Computed values

r2SCAN+rVV10 gives Cu2GaTe3 [Imm2] a magnetization M of 0.00 μ_B/atom.
r2SCAN predicts that Sc15OsMo8O48 [Fmm2] has a volume per atom of 11.6 Å3/atom.